First-principles data

BEEF-vdW run on tetragonal RhCuSn3 (I4mm) finished: enthalpy of formation = -0.07 eV per atom
PET-OMat-S (machine-learned potential) run on cubic Co2LiSi (Fm-3m) finished: volume = 10.2 A^3/atom
PBEsol+SOC run on FeSi-type PtAl finished: volume = 14.4 A^3/atom
HISS run on cubic KMnCl3 (Pm-3m) finished: effective mass of electrons = 0.35 m_0
r2SCAN meta-GGA run on Sc4Sb3Se (Cmmm), +1% biaxial strain in the (001) plane, other dimensions held finished: mean nearest-neighbor separation = 2.898 Å, shortest center-to-vertex distance in the Se coordination polyhedron = 2.880 Å, first-shell Se bond distance (max.) = 2.888 Å
DFT-LDA run on tetragonal perovskite SrHfO3, -1.5% uniaxial strain along [110] finished: strain energy per atom = 2.772 meV/atom, applied uniaxial stress (σ > 0 for tension) = -4.516 GPa
MACE-MPA-0 (machine-learned potential) run on orthorhombic Co5CuTi6 (Cmmm), +1% biaxial strain in the (100) plane finished: volume = 13.5 A^3/atom
HSE06 hybrid DFT run on tetragonal Zr2MnZn (P4/mmm) finished: lowest Γ-point phonon frequency excluding acoustic modes (imaginary reported as negative) = 115.2 cm⁻¹
DFT-LDA run on Bi2TeO6 (Cmce), +2% uniaxial strain along [010] finished: calculated lowest direct bandgap = 1.499 eV
GGA-PBEsol run on tetragonal NaMnAs2 (I4/mmm), at 1.5 GPa finished: lattice parameter a = 3.712 Å, unit cell dimension c = 21.92 Å, density = 5.009 g cm⁻³, mean nearest-neighbor separation = 2.606 Å, average distance from the Na site to its 8 nearest neighbors = 3.059 Å
PET-OMat-S (machine-learned potential) run on Zr2CoNiSi2 (C2/m) finished: bulk modulus B_0 = 158 GPa
optB88-vdW run on O1-NiO2 (P-3m1) (remark: doubtful: it relaxed to a cell whose proportions differ from the given one's by over 8%) finished: hole effective mass m_h* harmonically averaged over directions = 3.340 m_0